Simulation summary

1. Cr in Im-3m: optB88-vdW (remark: in its own antiferromagnetic order) net magnetic moment μ 0.00 μB per atom